[r²SCAN+rVV10] Ca5P8 in C2/m, K substituting for Ca (site 1 of 3), 1 in 10 (remark: doubtful: it includes the strain energy of another functional's geometry): ΔE_sub = 2.89 eV
[B3PW91] CuInSiTe4 in I-4, selenium replacing tellurium, 1 in 20: calculated maximum bandgap in the neighbourhood of the Fermi energy = 2.212 eV, calculated energy separation between the highest filled and lowest empty states = 2.212 eV
[r2SCAN meta-GGA] CuRu2Ti3(101) in P4/mmm, 8.7 Å film: mean nearest-neighbor separation = 2.530 angstrom, distance between the top and bottom atomic planes of the slab = 7.334 angstrom, shortest interatomic distance d_min = 2.442 angstrom
[SevenNet-0 (machine-learned potential)] Hf3S3Se2Te in P3m1, neutral hafnium-site vacancy (next to 3 S), 36-atom cell, from the pure elements (remark: doubtful: it includes the strain energy of another functional's geometry): energy of formation = 3.64 eV
[DFT-LDA] B2Zr in P-3m1: density of states within about 0.4 eV of the Fermi energy = 0.099 states/eV per atom
[TM] Al4Ni2RhRu in P4/mmm, cobalt replacing ruthenium, 1 in 4 (remark: doubtful: it includes the strain energy of another functional's geometry): ΔE_sub = 0.37 eV
[r2SCAN meta-GGA] IrCo7 in R-3m: magnetic moment = 1.73 μ_B/atom
[DFT (PBEsol)] Co2Ni2Pt in I4/mmm: transverse sound velocity vt of the polycrystalline aggregate = 2.966 km s⁻¹, θD from the mean sound velocity = 437.3 K
[DFT-LDA] CoNiTiZn in F-43m (remark: doubtful: it includes the strain energy of another functional's geometry): E_form = -0.41 eV atom⁻¹
[r2SCAN meta-GGA] MnPt8 in I4/mmm, Ni substituting for Pt (next to 1 Mn and 11 Pt), 1 in 24: density of states within about 0.4 eV of the Fermi energy = 1.002 states/eV per atom, spin polarisation of the electronic states near the Fermi level = 9.24 %, max. atomic spin moment ms = 4.106 Bohr magnetons
[DFT (PBEsol)] AgPd14Sc in P4/mmm, neutral palladium-site vacancy (site 2 of 5), 32-atom cell, from the pure elements: energy of formation = 1.17 eV
[HSE06 hybrid DFT] Al2Hf2Ni3Pd in P-4m2, neutral nickel on the hafnium site, 32-atom cell: density of states within about 0.4 eV of the Fermi energy = 0.453 states/eV per atom
[HSE06 hybrid DFT] Ge4SSe7Sn4 in Pm: calculated maximum bandgap in the neighbourhood of the Fermi energy = 1.062 eV, calculated energy separation between the highest filled and lowest empty states = 1.062 eV
[HSE06 hybrid DFT] As2In8PSb5 in Cm (remark: doubtful: it includes the strain energy of another functional's geometry): energy relative to the composition-weighted average of In8P3Sb5 and In8As3Sb5 in their Cm forms = 0.510 meV per atom
[r2SCAN meta-GGA] Al3Cu2Ni(101) in P4/mmm, 11.2 Å film: calculated electronic band gap = 0.00 eV
[OFR2] Cu2FePd4Pt2 in Imm2 (remark: doubtful: it includes the strain energy of another functional's geometry): E_form = -0.11 eV atom⁻¹
[DFT (PBEsol)] CoGa4IrSc2 in Amm2: E_form = -0.65 eV atom⁻¹
[rev-vdW-DF2] LiMgPdSn in F-43m, indium replacing magnesium, 25% In: density of states within about 0.4 eV of the Fermi energy = 0.240 states/eV per atom
[CHGNet 0.3.0 (machine-learned potential)] TaTi4W13 in Cm, far pair (remark: doubtful: the cells may differ in a second way, such as a distortion that only some of them made, so their differences needn't come from the stated change): pair association energy (negative favors association) = 0.118 eV
[PET-MAD-S 1.6 (machine-learned potential)] Cd5SSe2Te2 in Cm (remark: without LO-TO splitting): highest Γ-point phonon frequency = 254 1/cm
[HSE06 hybrid DFT] Ag2CuIn4 in C2/m, (110) surface, 8.1 Å film: calculated electronic band gap = 0.00 eV
[HISS] Ga2Si2O7 in C2/m, (110) surface, 4.8 Å film: calculated minimum direct band gap = 6.041 eV
[MS0] Ga2Se2Te in Cc, neutral tellurium-site vacancy, 40-atom cell, from the pure elements (remark: doubtful: it includes the strain energy of another functional's geometry): energy of formation = 2.20 eV
[evGW0@r²SCAN] Ca4HfO8Pt in P2/m: calculated electronic band gap = 3.60 eV